Compound	Symmetry	Case	Functional	Result
Li2Ba3H4OCl2	I4/mmm, no. 139	-	r²SCAN	computed band gap 2.82 eV
SnP2N4	Pna21, no. 33	-	r2SCAN+rVV10	E_form -0.51 eV per atom
CaZn11	I41/amd	-	r²SCAN	ρ 6.77 g/cc; formation energy with respect to competing phases 3 meV/atom; atomisation energy per atom 1.72 eV per atom; total density of states (TDOS) at EF 0.17 per eV per atom
Mg3Pd20Si6(0 0 1)	I4/mmm, no. 139	-	r²SCAN	non-dissociative H2 adsorption energy with the r2SCAN functional -0.18 eV
CdSn2O5	Cmcm, no. 63	-	HSE	computed minimum vertical gap between the valence and conduction bands 2.32 eV; computed E_gap with SO coupling 2.14 eV; ρ 6.38 g/cc; formation energy with respect to competing phases 73 meV/atom
ZrCo	Cmcm, no. 63	-	r²SCAN	maximum magnetic moment on an individual atom 0.98 μ_B; saturation magnetization 0.00 T; absolute spin polarisation at the Fermi level 0.00 %; E(lowest non-FM order) − E(FM) -48 meV per magnetic atom
Zn3TiGe2O9	P-3, no. 147	-	r2SCAN+rVV10	V/N 10.0 Å³/atom
MgPtGe(30-32)	P-62m, no. 189	-	r²SCAN	surface energy 1.04 J m-2
RbTaNb2O8	P1, no. 1	-	r2SCAN+rVV10	E_form -2.94 eV per atom
Li7BiS2	I41md, no. 109	-	r2SCAN+rVV10	ρ 3.19 g/cc; formation energy with respect to competing phases 48 meV/atom; atomisation energy per atom 3.11 eV per atom
Ga3SbAs2	Cmc21	-	r²SCAN	computed band gap 0.15 eV
Sr2GaNbO6(1 2 1)	I4/m, no. 87	-	r²SCAN	surface energy 1.35 J m-2
NiTi13Sn2O32	Immm, no. 71	-	r2SCAN+U	shear modulus of elasticity 111 GPa; Young's modulus 285 GPa
Ti2WC2N	P63/mmc, no. 194	Cu in dilute solid solution	r²SCAN	E_sol(Cu) 2.06 eV; ΔH_sol(Cu) at saturation 2.06 eV; volume change per Cu solute atom 0.0 Å3; solution enthalpy difference (at saturation minus from the element) 0.00 eV
YGaS2	R-3m	-	r²SCAN	computed band gap 1.15 eV
BiCuO2	C2/c, no. 15	-	HSE	computed band gap 2.29 eV